Simulation summary

1. orthorhombic (Pca2_1) Hf0.5Zr0.5O2(001) ferroelectric capacitor with Mo(110) electrodes at zero bias, 8 cation planes, ordered alloy, strained bcc molybdenum electrodes, atomically sharp interfaces, single domain, cubic-fluorite-referenced polarization pointing from the bottom to the top electrode, one additional O atom between cation planes 6 and 7 from the bottom, areal density one per 79 Å², net charge zero: RPBE on r2SCAN+rVV10 geometries (remark: not checked against measurements; includes a change in the film far from the defect) uncorrected E_form of the added O (reference O2, 0 K) -1.15 eV